RPBE ΔSCF on r2SCAN+rVV10 geometries gives a surface W atom (bonded to H and 10 W; level with the adsorbate-free surface's top heavy atom; one of 2 alike) beside the adsorbed product of the step H2O → OH* + H* (H2O dissociates at a bond to H) on bare W(110) slab (adsorbate coverage of 0.88 per nm²) (remark: its lab check passed, but had no case like this; the product may have lower forms) a core-level W 4f7/2 binding energy (from the Fermi level, calibrated to one measured line) of 31.18 eV and a core-level W 4f7/2 binding-energy shift (relative to the substrate's own line) of -0.21 eV.